DFT results

VNbEuB6 (P6mm) by DFT-r2SCAN → shear modulus μ 208.5 GPa, modulus of elasticity 476 GPa
U2Ca3Cl12 (P-3) by r2SCAN+rVV10 → enthalpy of formation -2.57 eV per atom
MgClF (P4/nmm) by DFT-HSE06 → computed direct band gap 6.43 eV
FeMnO3 (Cc) by DFT-HSE06 → maximum atomic magnetic moment μ_max 3.91 μ_B, volume magnetization μ_0M 0.00 T
MnLi2OSe (Pmma) by DFT-r2SCAN → enthalpy of formation -1.62 eV per atom
BeSiO3 (Pbcm) by DFT-r2SCAN → crystal density 2.70 g/cm^3, energy above the convex hull of competing phases 25 meV/atom, cohesive energy of the solid 6.39 eV per atom
CsCl-type AuY(110) surface by DFT-r2SCAN → work function 3.34 eV
InAgI2 (I4/mcm) by DFT-HSE06 → computed direct band gap 1.34 eV, crystal density 5.75 g/cm^3, energy above the convex hull of competing phases 29 meV/atom
U4MnN5 (Immm) by DFT-r2SCAN (remark: the magnetic order is undecided) → maximum atomic magnetic moment μ_max 2.23 μ_B, volume magnetization μ_0M 0.00 T, magnitude of the spin polarisation P at the Fermi energy 0.0 %
Mn2F5 (C2/c) by r2SCAN+U+rVV10 → crystal density 3.71 g/cm^3, energy above the convex hull of competing phases 3 meV/atom [measured: Mn2F5 (phase not stated): density = 3.93 g/cm³ (powder, X-ray density from the cell, X-ray diffraction)]
PbNiGd (Pnma) by DFT-r2SCAN → volume 21.5 Å³/atom
RhBr2Cl (Fddd) by DFT-HSE06 → computed E_gap 2.88 eV
Lu2TeO6 (P42/mnm) by r2SCAN+rVV10 → enthalpy of formation -2.77 eV per atom
Ba7O4I6 (C2/m) by DFT-HSE06 → computed direct band gap 2.76 eV
Ru2MnS6 (Pnnm) by DFT-r2SCAN → enthalpy of formation -0.63 eV per atom
ReTa (Pm-3m) by DFT-PBE → volume 16.4 Å³/atom